{"formula": "monoclinic hafnia", "sg": "P2_1/c, monoclinic", "case": "W at an interstitial site, charge +1, spin 1/2, about C1 symmetry", "xc": "DD-PBE0 on HSE06 geometries", "net spin on all the Hf atoms [electrons]": 0.07, "net spin on all the O atoms [electrons]": 0.24, "net spin on all the W atoms [electrons]": 0.69}